DFT results

* InGaZnO₄ quenched into the amorphous state at 270 K ps⁻¹, Zn atom (bonded to 3 O and 1 H; to 3 O without the defect; 1.89 Å from the defect) at an O vacancy holding two H (charge 0; as two H on metals; the missing O was bonded to 2 In and 1 Ga; nearest metals Ga at 1.8 Å, In at 2.3 Å, Zn at 2.8 Å, In at 2.9 Å and Zn at 3.5 Å): r²SCAN (remark: such values missed their lab check; a learned potential made the glass; includes a lasting rearrangement of the glass) C_Q(⁶⁷Zn) 43.6 MHz, EFG asymmetry parameter η 0.53
* amorphous InZnO_x (In/Zn = 1/1), Zn atom (bonded to 4 O at 1.98 to 2.04 Å), sample 3, generated by quenching, no defect introduced: r²SCAN (remark: such values missed their lab check; a learned potential made the glass; the sign means little, as η is near 1) C_Q(⁶⁷Zn) 17.5 MHz, EFG asymmetry parameter η 1
* In-Ga-Zn oxide (amorphous, 2:1:1 metal atomic ratio), Zn atom (bonded to 4 O; 3.96 Å from the defect) at interstitial H (charge +1; as a hydroxyl; nearest metals Zn at 2.3 Å, Ga at 2.4 Å, Zn at 2.9 Å, Zn at 3.0 Å and In at 3.0 Å): r²SCAN (remark: such values missed their lab check; a learned potential made the glass; the structure isn't a minimum in HSE06) C_Q(⁶⁷Zn) 17.1 MHz, EFG asymmetry parameter η 0.60
* amorphous In-Ga-Zn oxide (In:Ga:Zn = 3:1:1), Zn atom (bonded to 4 O; 3.43 Å from the defect) at an O vacancy (charge 0; the missing O was bonded to 1 In and 3 Zn; nearest metals In at 1.2 Å, Zn at 2.0 Å, Zn at 2.4 Å, Zn at 2.8 Å and Zn at 3.3 Å): HSE06 on r2SCAN geometries (remark: such values missed their lab check; a learned potential made the glass) C_Q(⁶⁷Zn) 41.4 MHz
* amorphous In-Ga-Zn oxide (In:Ga:Zn = 3:1:2), Zn atom (bonded to 4 O; 3.76 Å from the defect) at interstitial H (charge +1; as a hydroxyl; nearest metals Zn at 2.5 Å, In at 2.5 Å, Zn at 2.7 Å, In at 2.8 Å and Ga at 3.5 Å): r²SCAN (remark: such values missed their lab check; a learned potential made the glass; includes a lasting rearrangement of the glass) C_Q(⁶⁷Zn) -15.2 MHz, EFG asymmetry parameter η 0.65
* amorphous In-Zn oxide (In:Zn = 1:3), Zn atom (bonded to 5 O; to 4 O without the defect; 3.52 Å from the defect) at an O vacancy (charge 0; the missing O was bonded to 1 In and 3 Zn; nearest metals Zn at 1.7 Å, In at 1.9 Å, Zn at 2.1 Å, Zn at 2.4 Å and Zn at 3.2 Å): HSE06 on r2SCAN geometries (remark: such values missed their lab check; a learned potential made the glass; it may ionize in a larger cell) C_Q(⁶⁷Zn) 22.8 MHz
* amorphous In-Ga-Zn oxide (In:Ga:Zn = 5:1:6), Zn atom (bonded to 4 O at 1.97 to 2.00 Å), defect-free, quenched sample 3: LAK on r2SCAN geometries (remark: such values missed their lab check; a learned potential made the glass) C_Q(⁶⁷Zn) 11.3 MHz
* In-Ga-Zn oxide (amorphous, 2:1:2 metal atomic ratio), Zn atom (bonded to 4 O at 1.92 to 2.03 Å), sample 1, generated by quenching, no defect introduced: LAK on r2SCAN geometries (remark: such values missed their lab check; a learned potential made the glass) C_Q(⁶⁷Zn) -19.9 MHz
* In-Ga-Zn oxide (amorphous, 4:2:3 metal atomic ratio), Zn atom (bonded to 4 O; 3.16 Å from the defect) at an O vacancy (charge 0; the missing O was bonded to 3 In; nearest metals In at 1.6 Å, In at 2.0 Å, In at 2.2 Å, Ga at 3.0 Å and Zn at 3.2 Å): HSE06 on r2SCAN geometries (remark: such values missed their lab check; a learned potential made the glass) C_Q(⁶⁷Zn) 24.7 MHz
* amorphous InZnO_x (In/Zn = 1/5), Zn atom (neighbours O at 1.91, 1.96 and 2.00 Å; H at 1.70 Å; nearest metal Zn at 2.84 Å; 1.7 Å from the defect) at an O vacancy holding two H (charge +2; as one H on metal and a hydroxyl; the missing O was bonded to 1 In and 3 Zn; nearest metals Zn at 1.9 Å, Zn at 2.2 Å, In at 2.3 Å, Zn at 2.8 Å and Zn at 3.1 Å): HSE06 on r2SCAN geometries (remark: such values missed their lab check; a learned potential made the glass; the sign means little, as η is near 1) C_Q(⁶⁷Zn) 12.4 MHz, EFG asymmetry parameter η 0.91
* In-Ga-Zn oxide (amorphous, 2:2:1 metal atomic ratio), Zn atom (bonded to 5 O at 1.98 to 2.27 Å), sample 4, generated by quenching, no defect introduced: LAK on r2SCAN geometries (remark: such values missed their lab check; a learned potential made the glass) C_Q(⁶⁷Zn) -17.1 MHz
* In-Ga-Zn oxide (amorphous, 1:1:4 metal atomic ratio), Zn atom (bonded to 4 O at 1.92 to 2.14 Å), sample 3, generated by quenching, no defect introduced: r²SCAN (remark: such values missed their lab check; a learned potential made the glass) C_Q(⁶⁷Zn) -22.7 MHz, EFG asymmetry parameter η 0.86